Computed values

(0001)-oriented α-Al2O3 with its surface hydroxylated to 15.3 bridging OH per nm², Al atom (in C2H6Al; bonded to 2 C, and to 2 O of the surface) of the adsorbed product of the step O-SiMe3* + AlMe3 → O-AlMe2* + SiMe4 (earlier: SiMe3(NMe2) binds at O-H and loses NMe2 as HNMe2), surface coverage 0.73 nm⁻² by r²SCAN on r²SCAN+rVV10 geometries (remark: the product may have lower forms) -> net Bader charge of the aluminum atom in the ground state 2.38 e, Q_Bader of Al (final state, incl. core-hole charge) 2.58 e, Bader electrons gained by the adsorbate upon core-hole creation (overestimates the charge transfer) 0.27